{"compound": "amorphous In-Ga-O with In:Ga = 3:1", "system": "O atom (bonded to 3 In and 1 Ga; 3.11 Å from the defect) at an O vacancy (charge 0; the missing O was bonded to 2 In and 1 Ga; nearest metals In at 1.6 Å, Ga at 1.6 Å, In at 2.3 Å, In at 3.2 Å and Ga at 3.5 Å)", "method": "HSE06 on r2SCAN geometries", "remark": "such values missed their lab check; a learned potential made the glass", "quadrupole coupling C_Q of ¹⁷O [MHz]": 3.16}
{"compound": "amorphous In-Ga-O with In:Ga = 1:2", "system": "O atom (bonded to 1 In and 2 Ga; 3.51 Å from the defect) (the higher in coupling of 2 such) at an O vacancy (charge +2; the missing O was bonded to 2 In and 1 Ga; nearest metals In at 1.6 Å, Ga at 2.6 Å, In at 2.6 Å, Ga at 3.1 Å and Ga at 3.6 Å)", "method": "HSE06 on r2SCAN geometries", "remark": "such values missed their lab check; a learned potential made the glass; includes a lasting rearrangement of the glass", "quadrupole coupling C_Q of ¹⁷O [MHz]": 4.95}
{"compound": "amorphous Ga-Zn-O with Ga:Zn = 2:1", "system": "O atom (bonded to 3 Ga; 3.51 Å from the defect) at an O vacancy holding one H (charge -1; as H on metal; the missing O was bonded to 3 Ga; nearest metals Ga at 1.7 Å, Ga at 1.8 Å, Ga at 2.2 Å, Zn at 2.9 Å and Ga at 3.1 Å)", "method": "HSE06 on r2SCAN geometries", "remark": "such values missed their lab check; a learned potential made the glass; metals trap two of the electrons", "quadrupole coupling C_Q of ¹⁷O [MHz]": 6.08}
{"compound": "amorphous In-Zn-O with In:Zn = 5:1", "system": "O atom (bonded to 3 In; 3.74 Å from the defect) at interstitial H (charge -1; as a hydroxyl; nearest metals In at 2.6 Å, In at 2.8 Å, In at 2.8 Å, In at 2.8 Å and In at 2.8 Å)", "method": "LAK on r2SCAN geometries", "remark": "such values missed their lab check; a learned potential made the glass; it may ionize in a larger cell; metals trap two of the electrons, and in HSE06 such forms are almost never as stable as charge +1; includes a lasting rearrangement of the glass; the sign means little, as η is near 1", "quadrupole coupling C_Q of ¹⁷O [MHz]": -2.35}
{"compound": "amorphous In-Ga-Zn oxide (In:Ga:Zn = 1:3:6)", "system": "O atom (bonded to 1 In and 3 Zn; 2.81 Å from the defect) at an O vacancy with one H 3.6 Å away (charge -1; as H on metal; the missing O was bonded to 4 Zn; the metals nearest to the vacant site are Zn at 1.6 Å, In at 1.6 Å, Zn at 1.9 Å, Zn at 3.3 Å and Zn at 3.5 Å)", "method": "HSE06 on r2SCAN geometries", "remark": "such values missed their lab check; a learned potential made the glass; metals trap two of the electrons, and in HSE06 such forms are almost never as stable as charge +1", "quadrupole coupling C_Q of ¹⁷O [MHz]": -1.54}
{"compound": "InGaZnO4 (amorphous, quench rate = 3 K/ps)", "system": "O atom (bonded to 3 Ga; to 2 Ga and 1 Zn without the defect; 1.46 Å from the defect) at an O vacancy (charge +2; the missing O was bonded to 3 Ga; nearest metals Ga at 1.6 Å, Ga at 2.1 Å, Ga at 2.7 Å, Ga at 2.7 Å and In at 3.2 Å)", "method": "LAK on r2SCAN geometries", "remark": "such values missed their lab check; a learned potential made the glass; includes a lasting rearrangement of the glass", "quadrupole coupling C_Q of ¹⁷O [MHz]": 4.98}
{"compound": "amorphous In-Ga-O with In:Ga = 2:1", "system": "O atom (bonded to 2 In and 1 Ga at 1.88 to 2.13 Å), melt-quench model no. 6, without defects", "method": "DFT-r2SCAN", "remark": "such values missed their lab check; a learned potential made the glass", "quadrupole coupling C_Q of ¹⁷O [MHz]": 3.78, "field-gradient asymmetry η": 0.65}
{"compound": "amorphous In-Ga-Zn oxide (In:Ga:Zn = 4:1:1)", "system": "O atom (bonded to 2 In and 1 Ga at 1.91 to 2.11 Å), defect-free, quenched sample 5", "method": "HSE06 on r2SCAN geometries", "remark": "such values missed their lab check; a learned potential made the glass", "quadrupole coupling C_Q of ¹⁷O [MHz]": 4.59}